Simulation summary

We ran r²SCAN on the (100) surface of Ti6Ni2N (C2/m) (10.1 Å film) and found that its average distance from each atom to its closest neighbor is 2.218 angstrom, its film thickness (nucleus to nucleus) is 10.26 angstrom and its min. internuclear distance is 2.041 angstrom.
When SnRhZrLi (F-43m, #216) is calculated with r²SCAN, the average electron effective mass is 2.46 mₑ.
When Ga2Se2Te (I4_1md, #109) is calculated with PET-MAD-S 1.6 (machine-learned potential), the formation energy is -0.63 eV/atom.
We ran SG4 on Ni5SiS2 (I4/mmm, #139) and found that its DOS near E_F (about ±0.4 eV) is 0.568 states/eV per atom.